an adlayer of atomic O on Al/Cu-terminated η2-CuAl(001) (axes b < c < a), 1.23 nm² cell; optB88-vdW//rev-vdW-DF2 (remark: not checked against measurements; lies above a mixture of thinner and denser layers in rev-vdW-DF2); E<sub>f</sub> per adsorbate at 2.4 nm⁻² (average, referenced to O<sub>2</sub>(g)) -4.01 eV
an adlayer of atomic Cl on Rh(100), 1.16 nm² cell; r2SCAN+rVV10//rev-vdW-DF2 (remark: at best metastable in rev-vdW-DF2; lies above a mixture of thinner and denser layers in rev-vdW-DF2); E<sub>f</sub> per adsorbate at 12.0 nm⁻² (average, referenced to Cl<sub>2</sub>(g)) -1.52 eV